DFT results

## gas-phase dissociative electron attachment e⁻ + Cu(MeCp)2 → Cu(MeCp)⁻ + MeCp
PBE0-D3(BJ)//ωB97X-D3(BJ) results
remark: not checked against measurements
0 K thermochemical limit for the reaction: 1.33 eV